First-principles data

B31 NiSi, vanadium atom occupying a nickel lattice site by DFT (PBEsol) (remark: not checked against measurements) -> relaxation volume 5.4 Å^3, local magnetic moment on the solute atom 0.0 μ_B, defect-induced change in total magnetic moment 0.0 μ_B, strain derivative of the formation energy under tensile biaxial strain in the (001) plane -15 meV/%, formation energy change per unit tensile strain under [100] uniaxial stress -40 meV/%
amorphous Al₂O₃ with 7.2 OH/nm², reaction Hf(NO3)4 → Hf(NO3)3* + NO3*, 1.11 nm² of surface per supercell by optB88-vdW//r2SCAN+rVV10 (remark: not checked against measurements; one patch of a glass that a learned potential made; other bonds change too; the slab has a lower form) -> annealed-surface reaction energy, separated reactants to adsorbed products -1.68 eV
InGaZnO₄ (amorphous, low density, 5.53 g/cm³), O atom (neighbours Ga at 1.90 Å (which has 4 O), Ga at 1.95 Å (4 O), Ga at 1.98 Å (4 O); 2.73 Å from the defect) at an O vacancy holding one H (charge -1; as H on metal; the missing O was bonded to 1 Ga and 3 Zn; nearest metals Zn at 2.0 Å, Ga at 2.2 Å, Zn at 2.5 Å, Zn at 2.5 Å and Zn at 2.7 Å) by LAK ΔSCF on r2SCAN geometries (remark: not checked against measurements; a learned potential made the glass; it may ionize in a larger cell; metals trap two of the electrons, and in HSE06 such forms are almost never as stable as charge +1; without the cell's charged background, about 0.2 eV higher per unit of positive charge) -> O 1s binding energy relative to the average for oxygen in the defect-free film 0.63 eV
cleavage of the Si-N bond in SiH(NH₂)₂-NHSiH₃ (a model cluster for hydrogen-rich silicon nitride or polysilazane) by aqueous H₃PO₄, 3 additional explicit water molecules, 1 M etchant, associative mechanism by LC-ωPBE-D3(BJ)/SMD//B3LYP-D4 (remark: this method missed its lab check; the change with temperature is unreliable; probably overstates the barrier, as another protonated group would leave first; ωB97M-V's Si-N barriers are far below those from measured etch rates) -> log10 of the Eyring rate constant per bond (s⁻¹) at 80 °C and 1 M etchant 9.4, log10 of the Eyring rate constant per bond (s⁻¹) at 160 °C and 1 M etchant 9.4
Al₃Sc (Pm3̄m), freestanding 1.02-nm-thick (100)-oriented thin film, thickness 5 atomic layers, two Al-terminated surfaces, plus an ordered top-side N adlayer, areal density 6 at./nm² by DFT (r2SCAN) -> relaxed interlayer spacing d_1,2 (layers numbered from the top) 2.097 Å, relaxed interlayer spacing d_2,3 (layers numbered from the top) 2.131 Å, relaxed interlayer spacing d_3,4 (layers numbered from the top) 2.056 Å
NH₂(ads) on clean Ir(111), 0.98 intact molecules per nm² by RPBE -> shortest N_ads–Ir_surf bond distance 2.11 Å
hydroxylated α-cristobalite SiO₂(101) with 4.9 single silanols per nm², reaction O-Mo(NtBu)2(NMe2)* → O-MoH(NtBu)2* + MeN=CH2 (β-hydride elimination; following O-H* + Mo(NtBu)2(NMe2)2 → O-Mo(NtBu)2(NMe2)* + HNMe2; the grafted Mo is bonded to one O of the surface), slab model with a 1.63 nm² lateral cell by r2SCAN+rVV10 -> bond distance of the new Mo-H bond in the product state 1.73 Å
ring-C6 adsorbed on Si-terminated tetragonal WSi2(112), ring-C6: a ring of bare carbon atoms by rev-vdW-DF2 (remark: the surface itself rearranges; a pose that displaces a surface atom is lower) -> adsorbate net charge from Bader charge analysis -3.43 e, ΔWF on adsorption, 1.24 nm² per adsorbate 0.16 eV, highest harmonic vibrational frequency of the adsorbate 1319 cm⁻¹